Computed values

With optB88-vdW, we obtain for Hf3GeO [Cmcm] (uniaxially strained by +2.4% along [100]) a calculated E_gap of 0.00 eV.
With PBEsol, we obtain for GaInS3 [P61] (biaxial ε∥ = +2%, (0001) plane) a conduction-band effective mass of 0.22 m_e.
With PBEsol, we obtain for Y2N3 [P-3m1] an E_f of -0.57 eV per atom.
Calculations on La3B2C2O2 [C2/m] with MACE-MPA-0 (machine-learned potential) yield a volume per atom of 15.1 Å3/atom.
With rev-vdW-DF2, we obtain for β-indium monoselenide [P63/mmc] (biaxial ε∥ = +2%, (0001) plane) a volume per atom of 30.8 Å3/atom.
With PET-OMat-S (machine-learned potential), we obtain for W3Si2 [P4/mbm] (+2% biaxial strain in the (001) plane) a strain-induced change in total energy of 7.800 meV atom⁻¹ and an average in-plane stress (tensile positive) of 4.544 GPa.
Calculations on C6H4ClNO [P21] (P = 0.5 GPa) with r2SCAN+D3(BJ) yield a unit-cell parameter a of 6.609 Å, a lattice parameter b of 3.785 Å, a c-axis lattice parameter of 11.47 Å, a mass density of 1.688 g/cm³, an avg. NN distance rNN of 1.200 Å and a minimum first-shell coordination distance d_min of H of 1.079 Å.
Calculations on CdPb3Se4 [P4/mmm] (biaxial ε∥ = +1%, (100) plane) with HSE06 yield a calculated minimum direct energy gap of 0.847 eV.